PET-OMAD-S (machine-learned potential) predicts that MgZnSe2 (space group P-4m2) has an average volume per atom of 24 Å³ per atom. MACE-MPA-0+D3(BJ) (machine-learned potential) predicts that Mg4ZnO5 (space group C2/m) has an average volume per atom of 9 Å³ per atom.